{"formula": "clean Si(001)-2×1, with its top layer of Sb", "case": "neutral Pb atom on Si's site, 2.36 nm² cell", "xc": "RPBE//r2SCAN+rVV10", "remark": "r2SCAN+rVV10 missed its lab check; includes a rearrangement of the surface", "energy of the atom in the third layer under a dimer row relative to the ninth layer [eV]": 0.14}
{"formula": "biaxially strained H-covered Si(001)-(2×1), ε = +3.0%", "case": "neutral N atom on Si's site, 2.51 nm² cell", "xc": "HSE06-D3(BJ)//r2SCAN+rVV10", "remark": "r2SCAN+rVV10 missed its lab check; includes a rearrangement of the surface", "energy of the atom in the third layer under a dimer row relative to the ninth layer [eV]": -0.57, "fourth-layer segregation energy between the dimer rows, referenced to the ninth layer, negative if favourable [eV]": 0.27, "ΔE(9→4) under a dimer row, negative when favorable [eV]": -0.32}
{"formula": "3C-SiC(001) 2×1 covered by H", "case": "neutral B atom on Si's site, 1.52 nm² cell", "xc": "RPBE//r2SCAN+rVV10", "remark": "r2SCAN+rVV10 missed its lab check; a carrier lies partly on the slab's underside; includes a rearrangement of the surface; may include the trapping of the dopant's carrier", "energy of the atom in the third layer under a dimer row relative to the ninth layer [eV]": 0.06}
{"formula": "Si(001)-(2×1)-Br surface", "case": "neutral S atom on Si's site, 2.36 nm² cell", "xc": "r2SCAN+rVV10", "remark": "this method missed its lab check; includes a rearrangement of the surface", "energy of the atom in the third layer under a dimer row relative to the ninth layer [eV]": -0.30}